As2AuF12 [P-1], substitutional O on the F site (OF) (site 5 of 6), on 1 of 24 sublattice sites / r2SCAN+D3(BJ) / a: 5.133 Å / lattice parameter b: 5.089 Å / c lattice constant: 8.381 Å / mean nearest-neighbor distance d_NN of the dopant site: 1.794 Å / ΔV_atom/V_atom: -1.514 %
As7GaIn7Sb [Cm], neutral Ga self-interstitial (Ga_i), 32 atoms per supercell, pure elements as reference / HSE06 (remark: doubtful: it includes the strain energy of another functional's geometry) / energy of formation: 2.42 eV
Ba2CuO6Po [Fm-3m], substitutional P on the Po site (PPo), on 1 of 4 sublattice sites / MGGAC / density of electronic states g(E) within roughly 0.4 eV on either side of the Fermi level: 0.411 states/eV per atom
CoSb2Y [P4/nmm] / HSE06 / density of electronic states g(E) within roughly 0.2 eV on either side of the Fermi level: 0.468 states/eV per atom / spin polarisation in the vicinity of the Fermi level: -45.83 % / maximum spin magnetic moment on a single atom: 1.808 μ_B
HgS3TeZn3 [Amm2] / HSE06 / effective mass of electrons: 0.15 m_0
PdPtSn4 [P4/mmm], neutral Pd self-interstitial (Pd_i), 24 atoms per supercell, pure elements as reference / MS-B86bl (remark: doubtful: it includes the strain energy of another functional's geometry) / energy of formation: 0.53 eV
BiGaO4 [Cmmm] / HSE06 / average volume per atom: 11.7 A^3/atom
AsIrTe [Pmn21], neutral vacancy on the Ir sublattice (VIr), 24 atoms per supercell, pure elements as reference / PET-OMat-S (machine-learned potential) / energy of formation: 2.60 eV
CaCoGe2Mn [I-4m2], (100) surface plane, film thickness 3.9 Å / r2SCAN / net spin moment: 0.94 μB per atom
Be3MnSe4 [P-43m] / PBEsol (remark: not the ground state) / average volume per atom: 18.7 A^3/atom
I2PdSe [P-1], (010) surface plane, film thickness 12.8 Å / PBEsol / E_vac − E_F: 5.55 eV
NaRbS2Zn [C2/c] / HSE06 / calculated direct gap E_g,dir: 3.410 eV
PtTe6V2, substitutional Sb on the Te site (Sb_Te) (next to 1 Pt and 2 V) in a sheet, on 1 of 18 sublattice sites / PET-OMat-S (machine-learned potential) / substitutional energy: 0.68 eV
AuGaZr [F-43m], (110) surface plane, film thickness 4.4 Å / HISS+SOC / calculated electronic band gap: 0.30 eV
CoFeNi3 [I4mm], (110) surface plane, film thickness 6.9 Å / r2SCAN / density of electronic states g(E) within roughly 0.2 eV on either side of the Fermi level: 0.925 states/eV per atom / spin polarisation in the vicinity of the Fermi level: -65.67 % / maximum spin magnetic moment on a single atom: 3.238 μ_B
Ga2AlAsTe3 [Cm], (010) surface, 6.1 Å film / MS0 / E_vac − E_CBM: 4.54 eV
Ge4Ni3Pt [Pm], substitutional Cu on the Ni site (CuNi) (site 2 of 3), 16.7% Cu-doped / HSE06 / density of electronic states g(E) within roughly 0.4 eV on either side of the Fermi level: 0.243 states/eV per atom
S3Se3TiZr2, nanosheet / HSE06 / calculated widest DOS gap near the Fermi level E_F: 1.052 eV / calculated energy gap between occupied and unoccupied states: 1.052 eV
AsBi3Se3 [P21/m], (010) surface plane, film thickness 10.5 Å / PBEsol / ionization potential (IP): 4.77 eV
Al3Hf3NiPt2 [P31m], neutral Pt-on-Hf antisite defect (PtHf), 27 atoms per supercell, pure elements as reference / r2SCAN-L (remark: doubtful: it includes the strain energy of another functional's geometry) / energy of formation: 1.04 eV
BCuHg2S4 [I-4], (100) surface plane, film thickness 5.4 Å / HSE06 / calculated electronic band gap: 2.97 eV
Sn2SSe3 [R-3m], sheet, 1 layer / HSEsol (remark: doubtful: this k-mesh is coarse for a metal) / E_vac − E_CBM: 5.25 eV
Pt3NiAl5 [P3m1], Pb substituting for Al (site 4 of 5), 1 in 20 / PBEsol / a: 4.176 Å / c lattice constant: 10.07 Å / average bond length at the dopant site (10 nearest neighbors): 2.859 Å / ΔV_atom/V_atom: 1.751 %
Ag3Te2 [P-421m], (001) surface plane, film thickness 15.4 Å / r2SCAN / E_vac − E_F: 5.22 eV